Calculated properties

| crystal | system | theory | remark | energy relative to the polar form [meV per 10-atom cell] |
|---|---|---|---|---|
| single-layer CuInP2S6 with the CuInP2S6 structure | at +1% biaxial strain, in a form with the mobile ion in the middle plane, moved towards the phosphorus, on the polar form's lattice | r2SCAN+rVV10 | not checked against measurements | 274.63 |